Simulation summary

Compound; Symmetry; System; Theory; r_min(H–N), charge state q = +1 [Å]; r_min(H–B), charge state q = -1 [Å]
cubic BN; F-43m; H interstitial defect (H_i); DD-RSH-CAM; 1.00; 1.17